First-principles data

formula; space group; system; method; result; lab value
ZnGaGeN3; C2221; (031) surface; DFT (r2SCAN); surface energy 2.09 J/m²; -
Gd2CoIrB4; P2_1/m; -; r2SCAN+rVV10; "largest atomic moment 6.97 μB; magnetisation 0.00 T"; -
Na2ZnSnS4; Pc; no spin; r2SCAN+rVV10; calculated band gap 2.59 eV; Na2ZnSnS4 (tetragonal, I-4): band gap 3.1 eV
BiCu2O4; I41/a; gap: HSE06, wavelength: 193, period: 100, width: 30, height: 200; r2SCAN+U with the gap of HSE06, with independent particles; "film's refractive index n at 193 nm 2.27; film's extinction coefficient k at 193 nm 1.15"; -
K2HfTe2Cl; P6_3/mmc; -; r2SCAN+rVV10; "shear modulus 19 GPa; Young's modulus 49 GPa"; -
In3GaO6; R3; -; hybrid DFT (HSE06); volume 11.8 Å³ per atom; -
CoGa2; P4/mmm; -; DFT (r2SCAN); Young's modulus 182 GPa; -
Li2CoZnH6; Fm-3m; -; DFT-PBEsol; bulk modulus 76 GPa; -